Simulation summary

DFT (r2SCAN) gives the B-In pair (B_Si–In_Si) in silicon (charge 0, C3v symmetry, local vibrational mode: the only one, 2-fold degenerate) (remark: the structure may be metastable in r2SCAN; the ground state's spin is unsure; a nearby empty level may soften the modes too much) a harmonic vibrational frequency of 666 cm-1, a harmonic vibrational frequency (64-site supercell, single k-point) of 669 cm-1 and a harmonic LVM frequency for ¹⁰B instead of ¹¹B at the defect B site of 692 cm-1.